Computed values

[r2SCAN] ZrV2B4 in Immm, no. 71: E_f = -0.9 eV atom⁻¹
[r2SCAN] Cu3Ag2Ga8 in P2/m: Ga 4p orbital occupancy per atom = 2.2, centre of gravity of the occupied Ga 4p states with respect to the Fermi energy = -3.92 eV
[r2SCAN] CuInS2 in R3m: avg. Bader vol. (Cu) = 13.5 Å³, avg. Bader vol. (In) = 15.4 Å³, avg. Bader vol. (S) = 24.7 Å³
[r2SCAN+U] Ba2NpTiO6 in Fm-3m, no. 225: Ba 5p orbital occupancy per atom = 5.9, centroid of the occupied Ba 5p PDOS (E_VBM = 0) = -12.31 eV, Np 6d orbital occupancy per atom = 1.5, centroid of the occupied Np 6d PDOS (E_VBM = 0) = -3.97 eV, Np 5f orbital occupancy per atom = 3.8, centroid of the occupied Np 5f PDOS (E_VBM = 0) = -1.05 eV
[HSE06] NiPdAlF6 in C2/c, no. 15: max. abs. magnetic moment per Ni atom (within atomic spheres) = 1.75 μB, max. abs. magnetic moment per Pd atom (within atomic spheres) = 0.83 μB
[r2SCAN] Y2ScCSb in P4/mmm, no. 123: C-site V_zz = -0.22 ×10²¹ V/m², electric field gradient asymmetry η at the carbon nucleus = 0.00, Sb-site V_zz = -8.35 ×10²¹ V/m², electric field gradient asymmetry η at the antimony nucleus = 0.00, absolute value of the nuclear quadrupole coupling constant of antimony = 110 MHz, frequency of the uppermost Sb NQR line = 32.9 MHz
[r2SCAN] Rb2HgPuO6 in C2/m, no. 12: spontaneous magnetization = 0.13 T, spin polarization of the density of states at the Fermi level = -100 %
[HSE06] KMg2FeAlSi3O12 in P1, no. 1: calculated minimum direct band gap = 3.02 eV
[r2SCAN+rVV10] IF3 (iodine trifluoride) in Pnma, no. 62: energy separation between the two highest valence bands = 0.00 eV
[r2SCAN] ordered Sc2Hf0.5Zr0.5 in C2/c, no. 15: second-order elastic constant C46 = 0.0 GPa
[r2SCAN+rVV10] Hf5P2Te4 in R-3m, no. 166: L* (CIELAB colour) = 73, CIELAB a* = 2, CIE b* = 0.00, C*_ab = 2
[r2SCAN shifted to the HSE06 gap] FrOCN in Ima2: index of refraction along a at a wavelength of 589 nm = 1.55, refractive index n along [010] at λ = 589 nm = 1.69, refractive index for 589 nm light polarised parallel to the c-axis = 1.70
[r2SCAN] Ba2LaIrO6 in R-3, no. 148: density = 7.41 g/cc
[r2SCAN] Hf2N2S in P63/mmc, no. 194: E_f = -2.0 eV atom⁻¹
[r2SCAN] Ag5ZnSn in P4/mmm, no. 123: imaginary part of the interband dielectric function at 3 eV = 9.2, imaginary part of the interband dielectric function at 5 eV = 4.3
[r2SCAN] Hf4AlN2 in Cmcm, no. 63: abs. cross section per particle volume (small sphere in water, 400–700 nm) = 15 μm²/μm³, abs. cross section per particle volume (small sphere in water, 700–1350 nm) = 5.7 μm²/μm³